DFT results

G0W0 from r²SCAN (with r²SCAN's spin-orbit coupling added) gives SrBi2O2F4 (I4/mmm, No. 139) a theoretical G0W0+SOC direct band gap of 4.51 eV and a theoretical energy of the minimum direct gap above Eg in G₀W₀ with SO coupling of 0.31 eV.
As measured, GaPO4 (trigonal, P3121) has a formation enthalpy of -1413 kJ/mol. HSE06 predicts that CrVO4-type GaPO4 (Cmcm, No. 63) has an E_f of -2.18 eV/atom.
HSE06, as a correction to r²SCAN+rVV10 gives the (110) surface of In2Ru2O7 (Fd-3m) (remark: a learned potential puts a cut that couldn't be used 0.33 J/m² lower; the crystal distorts in a learned potential) a HSE06 depth of the valence band maximum below the vacuum level of 6.15 eV and a HSE06 electron affinity of the most stable surface of 4.57 eV.
r²SCAN predicts that BiCuBr4 (I4_1/a, No. 88) has a mass density of 5.94 g/cm³, an energy relative to competing phases of 71 meV per atom and an E_coh per atom of 2.52 eV/atom.